First-principles data

| formula | space group | system | theory | result |
|---|---|---|---|---|
| zincblende BP | - | - | G₀W₀@r2SCAN | calculated least direct gap by G0W0 with spin-orbit coupling 4.52 eV; calculated excess of the least direct gap over the band gap by G0W0 with spin-orbit coupling 2.38 eV |
| Nb2SiTe4 | P21/c | - | r2SCAN+rVV10 | volume 26 Å³/atom |
| Ni<sub>3</sub>Ga<sub>2</sub>Al | P1 | - | DFT-r2SCAN | net moment 0.0 μB/atom |
| La<sub>2</sub>BiN | P4/nmm | - | r2SCAN+rVV10 | net moment 0.0 μB/atom |
| MnFe<sub>5</sub>Si<sub>4</sub> | R-3m | (0001) slab | DFT-r2SCAN | work function 4.5 eV |
| NaZr<sub>8</sub>Al<sub>2</sub>Bi<sub>4</sub>N<sub>4</sub> | Pm | - | DFT-r2SCAN | density 7.41 g/cm³; cohesive energy 5.32 eV/atom; states at Fermi level 0.414 per eV per atom |
| Na<sub>2</sub>YF<sub>5</sub> | Cmcm | - | a learned potential, on a structure that the potential relaxed and DFT didn't | volume by a learned potential, on a structure that it relaxed and DFT didn't 13.12 Å³ per atom; formation energy by a learned potential, on a structure that it relaxed and DFT didn't -3.661 eV per atom; energy above rivals by a learned potential, on a structure that it relaxed and DFT didn't 98 meV per atom |
| Li<sub>2</sub>MgHfZrN<sub>4</sub> | R3m | - | DFT-r2SCAN | shear modulus 129 GPa; Young's modulus 307 GPa |